[r2SCAN on HSE06 geometries] low quartz (silica), H_i–O_i center, charge 0, spin 1/2, about C1 symmetry, nucleus: O with 2 Si at 1.64 to 1.68 Å, 2.08 Å from the atom with the most spin: eQV_zz/h at the ¹⁷O nucleus = 4.27 MHz, Voronoi atomic spin population ρ = 0.259 electrons